Computed values

Task: estimate the r²SCAN-D4/SMD//B3LYP-D4 result for the aqueous reaction Si(OH)2(CH3)(NHSiH3) + H2O → Si(OH)3(CH3) + SiH3(NH2) (undissociated molecules at 1 mol/L in pure water, no explicit solvent) (remark: checked against only a few measurements).
Answer: reaction Gibbs energy ΔrG at 25 °C -40.4 kJ mol⁻¹

Q: What does r²SCAN ΔSCF on r²SCAN+rVV10 geometries give for a C atom (bonded to 3 F and C; C-F 1.33 to 1.39 Å, C-C 1.51 Å) of intact adsorbed hexafluoroacetylacetone (enol) on clean amorphous InGaZnO4 surface (coverage 0.86 per nm²) (remark: not checked against measurements; one small patch, and a learned potential made the glass; at best metastable, as a reacted form is lower; a bond of the surface opens)?
A: The shift in C 1s binding energy from that of C bonded to 3 F and C in hexafluoroacetylacetone vapor (1.32, 1.34, 1.35 and 1.54 Å from its non-hydrogen neighbors) is -0.57 eV, the initial-state part of the C 1s shift (relative to C bonded to 3 F and C in gaseous Hhfac, 1.32, 1.34, 1.35 and 1.54 Å from its heavy neighbours) is 0.49 eV and the final-state (screening) part of the C 1s shift (relative to C bonded to 3 F and C in gaseous Hhfac, 1.32, 1.34, 1.35 and 1.54 Å from its heavy neighbours) is -1.06 eV.